DFT results

[PW6B95-D3(BJ)//ωB97X-D3(BJ)] vapor-phase conversion of MoO2Br2 and SiH2Cl2 into MoO2BrCl and SiH2BrCl by exchange of ligands (remark: not checked against measurements): molar reaction enthalpy ΔrH at T = 298 K = 10.7 kJ/mol
[r2SCAN with half a core hole] a-InGaZnO4 at a low density of 5.24 g/cm³, O atom (neighbours Ga at 1.82 Å (which has 4 O), Ga at 1.85 Å (4 O), In at 2.29 Å (5 O)), quenched sample no. 3, free of defects, convolved with a 1 eV broadening function, energies calibrated on the observed peak of ZnO (remark: such values missed their lab check; a learned potential made the glass): oxygen K-edge photoabsorption onset (defined by σ reaching 0.25 Mb) = 532.26 eV, O K-edge XAS intensity-weighted average energy (IWAE, 528–548 eV) = 539.08 eV, location of the 1st of 3 maxima in the O K-edge absorption cross-section = 534.7 eV, photon energy of O K-edge absorption peak 2 of 3 = 537.4 eV, oxygen K-edge NEXAFS peak position (3rd peak out of 3) = 547.0 eV
[transition-state theory on rev-vdW-DF2//r2SCAN+rVV10] amorphous HfO2 with 6.7 OH/nm², reaction Hf(NMe2)4 → HfC8H24N4(H)* (in which the surface's O-H bond parts, with what it took from the surface in brackets; Hf(NMe2)4 = tetrakis(dimethylamido)hafnium) at a full inhibitor layer of ethanol (bound by EtOH + OH* → C2H5O* + H2O; 5.9 per nm²), less one molecule per cell,, supercell area 1.19 nm², p_gas = 10 Pa (remark: not checked against measurements; a product has no bond to the surface, and might desorb; one patch of a glass that a learned potential made; the product can fall back, so it assumes a further step that takes 1 s; with estimated vibrations): log10(net TOF / s⁻¹) at 150 °C, without competing reactions = -22.4, log10(net TOF / s⁻¹) at 250 °C, without competing reactions = -22.1, log10(net TOF / s⁻¹) at 350 °C, without competing reactions = -21.9
[r2SCAN on r2SCAN+rVV10 geometries] La in place of Hf paired with a vacancy of O at the 180° domain wall on (100) in polar orthorhombic (Pca21) HfO2, with the tetragonal pattern kept and the polar layers in register, charge +1, defect at (0.5, 0, 0.5) and (0.25, -0.25, 0.75) of the non-polar parent's cell, 3-fold O site, one defect per 51 Å² of wall (remark: not checked against measurements; the defect's form is only metastable; uncorrected for its images' field, which can attract the wall; the defect changes its form as the wall passes): abs(ΔE) between the two domains = 0.480 eV
[r2SCAN+rVV10] methylated a-SiO2 slab modeling SiOCH, bearing 2.8 Si-CH3 groups and 1.4 OH groups per nm², dichlorobis(cyclopentadienyl)hafnium adsorbed, 1.45 nm² supercell (remark: one patch of a glass that a learned potential made; the slab may have a lower form): change in the cell's dipole moment on adsorption (positive if its positive end points outward) = -0.15 e Å, zero-point energy (ZPE) contribution to the adsorption energy = 0.03 eV, harmonic ΔS of adsorption at 250 °C and 1 bar = -200 J/(mol K)
[r2SCAN+rVV10] bare (0001) face of ruthenium, HfCl4 adsorbed, 1.01 nm² supercell: E_ads of the molecule (negative = bound) = -2.91 eV
[one-shot HSE06 on r2SCAN+rVV10 orbitals and geometries] unsupported 4-cation-layer Hf0.5Zr0.5O2 (001) slab cleaved from the tetragonal P42/nmc phase, indexed using lattice parameters 3.6, 3.6 and 5.2 Å, Hf planes alternating with Zr planes, 2 exchange(s) of type O → 2 F per 26 Å² on each of the two surfaces (remark: not checked against measurements; the film left that phase as it relaxed, and what it became depends on the search; the k-mesh can miss a band edge): mean ionization potential (IP) of the top and bottom surfaces = 9.35 eV, electron affinity averaged over both surfaces = 3.21 eV, calculated band gap Eg (counting any surface states) = 6.1 eV
[ωB97M-V/SMD//B3LYP-D4] H3PO4-induced Hf–O bond scission in Hf(OH)3-OSi(OH)3 (a cluster representing hafnium silicate) in water, 3 additional explicit water molecules, 1 M etchant, pathway in which the metal first binds the incoming group (remark: this method missed its lab check; in ωB97M-V/SMD it lies below a neighboring minimum, so is no barrier from that side; includes the metal's uptake of water; the metal may hold too few waters; forms with a further bridge, which can be much lower, were left out): Gibbs free energy of the second transition state (H transfer) relative to the separated reactants at 25 °C = -67.4 kJ/mol
[ωB97M-V//ωB97X-D3(BJ)] gas-phase abstraction Rh(acac)3 + OH → Rh(CH3C(O)CHC(CH2)O)(acac)2 + H2O, acac: acetylacetonate (remark: this method missed its lab check on transition metals' reaction enthalpies): molar reaction enthalpy ΔrH at T = 298 K = -92.5 kJ/mol, ΔG_rxn (100 °C, 1 bar) = -99.1 kJ/mol, ΔG_rxn (200 °C, 1 bar) = -101.3 kJ/mol, ΔG_rxn (300 °C, 1 bar) = -103.6 kJ/mol, ΔG_rxn (400 °C, 1 bar) = -106.0 kJ/mol
[BEEF-vdW on rescaled rev-vdW-DF2 geometries] one Pt atom filling a single Rh vacancy 4.3 Å beneath the Al/Rh-terminated (110) facet of RhAl (remark: the same calculation in rev-vdW-DF2 missed its lab check on pure metals): E_sub (Pt replacing Rh, solid Pt and Rh as references) = 0.36 eV
[r2SCAN-D4/SMD//B3LYP-D4 with 12 explicit outer waters] ligand-exchange equilibrium [Ge(C2H3O2)(OH)3(H2O)] + C2H4O2 ⇌ [Ge(C2H3O2)(C2H4O2)(OH)3] + H2O in water, ligand, in any protonation state: acetate (remark: not checked against measurements, and ωB97M-V/SMD's mean absolute error on binding constants is 1.8 log units): logarithmic equilibrium constant log K at 25 °C = -3.0
[r2SCAN meta-GGA] hexagonal B2 Zr1 (space group P6/mmm), vacancy-mediated Co diffusion, substitutional on the Zr site, paired with V_Zr: net atomic charge of Co from Bader analysis, lowest-energy state = 0.68 e, local magnetic moment on Co in the most stable configuration = 2.16 μ_B, defect-induced volume change upon relaxation, lowest-energy state = -8.7 Å^3, shortest Co–B interatomic distance in the most stable configuration = 2.42 angstrom, shortest Co–Zr interatomic distance in the most stable configuration = 3.14 angstrom
[r2SCAN+rVV10] surface-fluorinated β-Ga2O3(010), 11.6 F nm⁻², reaction Ga(OCH3)* + F* + CH3OH(g) → Ga(OCH3)2* + HF(g) at a top Ga atom (originally bonded to 3 F and 2 O), 1.37 nm² surface cell (remark: not checked against measurements; the surface is metastable, as it has a lower form): ligand-uptake reaction energy = -0.07 eV
[HSE06 hybrid DFT] zinc-blende GeSi (space group F-43m), Er on Si's site, with the pure elements as reservoirs (remark: the guest's 4f shell is frozen; not checked against measurements): formation energy (EF = Eg/2) = 1.85 eV, stable charge state q at midgap EF = -1 e, ΔEf(q = -1) with the Fermi energy at the VBM = 2.39 eV
[rev-vdW-DF2] N substituting for Si in free-standing monolayer MoSi2N4 (remark: such values missed their lab check): charge-state transition level (+1/0) referenced to the VBM = -0.78 eV, charge-state transition level (+1/0) under the CBM = 2.55 eV, Fermi-level position of the +1/0 charge-state transition, with the vacuum level as zero = -6.36 eV, charge-state transition level (0/-1) referenced to the VBM = 0.79 eV, charge-state transition level (0/-1) under the CBM = 0.97 eV, Fermi-level position of the 0/-1 charge-state transition, with the vacuum level as zero = -4.79 eV
[HISS] Ga1 N1, Rh interstitial (Rh_i), net magnetization 1 μB (q = +2), 2 μB (q = +1) (remark: this method missed its lab check): charge-state transition level (+2/+1) referenced to the VBM = 1.73 eV, charge-state transition level (+2/+1) under the CBM = 2.33 eV
[r2SCAN+rVV10] wurtzite Al0.67Sc0.33N doped with Ge (12.5% of cation sites), charge-compensated by cation vacancies (4.17% of cation sites), stress-free, Al24Sc16Ge6N48 SQS supercell, one configuration (remark: the same calculation in HSE06 missed its lab check): calculated band gap Eg (counting any defect levels) = 2.6 eV
[scalar-relativistic r2SCAN] isolated neutral Ga–Ga diatomic system, lowest potential curve found, separated-atom asymptote set to zero (remark: not checked against measurements): interaction energy at a separation of 1.2 Å = 38.88 eV, interaction energy at a separation of 1.3 Å = 24.54 eV, interaction energy at a separation of 1.4 Å = 15.43 eV, interaction energy at a separation of 1.5 Å = 9.494 eV, interaction energy at a separation of 1.6 Å = 5.569 eV, interaction energy at a separation of 1.8 Å = 1.213 eV
[ωB97X-D3(BJ)] CH3OH···Si(NH2)(OSiH3)3 product complex formed from NH3 and Si(OCH3)(OSiH3)3 in the gas phase, singlet; second reactant: a molecular model of a methoxy group; surface modeled: silica: hydrogen–nitrogen distance for the bond that the reaction cleaves = 2.02 angstrom, Mayer bond order (MBO) of the H–N bond cleaved during the reaction = 0.05, silicon–oxygen distance for the bond that the reaction cleaves = 3.04 angstrom, Mayer bond order (MBO) of the Si–O bond cleaved during the reaction = 0.04, H–O distance (bond formed in the reaction) = 0.97 angstrom, H-O Mayer bond order (bond formed by the reaction) = 0.92
[r2SCAN meta-GGA] vacancy on an O site in a stack of amorphous HfO2 with TiN(001) electrodes on both sides, 2-fold Hf-coordinated site in a-HfO2, 4.3 Å from the electrode's outermost plane at interface 1, 8.6×10¹³ cm⁻² (remark: one site in one model; only metastable here; not checked against measurements): defect formation energy at the electrode Fermi level, referenced to O2 molecules = 6.46 eV, E_scav(O), this site → interstitial in the electrode interior (negative = exothermic) = 8.06 eV, scavenging energy for moving this site's O into an existing N vacancy in the electrode (negative = favourable) = 1.83 eV, energy change on moving this site's O atom to the closer interface (negative if energetically favorable) = 2.29 eV
[PBEsol on HSE06 geometries] Si, Se-vacancy complex (VSi–SeSi), charge -1, spin 1/2, about Cs symmetry, nucleus: Si with 3 Si at 2.36 to 2.43 Å, with the most spin, mean of 2 alike (remark: not a gapped ground state in this method; sensitive to the k-mesh): site spin magnetisation (Voronoi-cell integration) = 0.132 electrons
[DFT-LDA] P21/c HfO2 with 6.25% of the cations replaced by In, charge-balanced by O vacancies at 1.56% site concentration, epitaxial constraint: polar phase (001), biaxial strain 0%, orientation of lowest energy for this phase, 1 SQS, Hf30In2O63 (remark: not checked against measurements): average clamped static dielectric constant = 17.2, clamped out-of-plane static dielectric constant with the long axis normal to the film and the 2-fold axis in-plane = 14.5, average ion-clamped dielectric constant ε∞ = 4.97, ε_min^S (static, smallest principal value) = 14.2, intermediate principal low-frequency dielectric constant at constant strain, ionic plus electronic = 18.4, largest principal static dielectric constant at fixed strain = 19.0
[RPBE ΔSCF on r2SCAN+rVV10 geometries] clean NiAl(110) surface, O atom (bonded to 2 H, and to Al of the surface) of intact adsorbed H2O, adsorbate coverage of 1.08 per nm² (remark: not checked against measurements): work-function-corrected O 1s binding energy shift vs. O with 2 bonded H neighbours in H2O vapour (Φ of the adsorbate-free surface added) = -1.20 eV
[GGA-PBEsol] Rh, Ta-vacancy complex (VRh–TaRh), at the global minimum of its migration energy profile (remark: a rival form or path lies close; this method missed its lab check): V_rel = -1.5 Å^3
[r2SCAN meta-GGA] amorphous mixed oxide of indium, gallium and zinc in the atomic proportions 2:1:3, O atom (bonded to 2 In, 1 Ga and 1 Zn at 1.91 to 2.27 Å), melt-quench model no. 2, without defects (remark: such values missed their lab check; a learned potential made the glass): ¹⁷O quadrupolar coupling constant C_Q = 2.49 MHz, quadrupolar asymmetry parameter ηQ = 0.64
[HSE06 hybrid DFT] Al1 N1, C-for-Al substitution (CAl), charge -2, spin 1/2, about Cs symmetry, nucleus: N with 1 C at 1.53 Å and 3 Al at 1.88 to 1.95 Å, 1.53 Å from the atom with the most spin, mean of 2 alike (remark: this charge is never the stable one): p-orbital spin population in the atom's PAW sphere = 0.025 electrons
[RPBE//rev-vdW-DF2] CH2CCH2* dissociation to CH2CCH* + H* at the (111) surface of copper: ETS − E(gas-phase reactant) = 1.50 eV
[RPBE on r2SCAN+rVV10 geometries] one Nb atom on a free-standing pristine MoS2 monolayer with the trigonal prismatic 1H structure (remark: the same calculation in r2SCAN+rVV10 missed its lab check; a lower state that displaces an atom of the sheet isn't counted): −ΔE_ads at the most stable site, relative to the free atom = 2.16 eV
[r2SCAN meta-GGA] amorphous mixed oxide of indium, gallium and zinc in the atomic proportions 4:1:1, O atom (bonded to 2 In, 1 Ga and 1 Zn; 2.71 Å from the defect) at an O vacancy holding two H (charge +2; as one H on metal and a hydroxyl; the missing O was bonded to 3 In and 1 Zn; nearest metals Zn at 1.9 Å, In at 2.1 Å, In at 2.2 Å, In at 2.4 Å and In at 3.6 Å) (remark: such values missed their lab check; a learned potential made the glass): ¹⁷O quadrupolar coupling constant C_Q = -2.05 MHz, quadrupolar asymmetry parameter ηQ = 0.10
[r2SCAN meta-GGA] F impurity at the coincidence-matched Ir(111)/Ta(110) (bcc) heterointerface, one impurity atom per 0.77 nm², near-coincidence match of 6:5 surface cells, in-plane rotation 19.5°, misfit accommodated by straining the tantalum 0.8% and -1.3% (remark: not checked against measurements; an idealized interface, with no sites tried inside the Ta): minimum segregation energy over all sites, relative to a substitutional site in bulk Ir (negative if bound) = -3.47 eV
[r2SCAN-D4//ωB97X-D3(BJ)] gas-phase dissociation HfCp2Cl2 → HfCp2Cl + Cl (remark: not checked against measurements): BDE(0 K) = 4.60 eV
[RPBE//rev-vdW-DF2] the reaction cyclo[C(CH2CH3)CH2CHCHCHCH]* → PhEt* + H* on Mo(321), PhEt: ethylbenzene (remark: not checked against measurements): reaction energy E_rxn, non-interacting separate adsorbates = -0.74 eV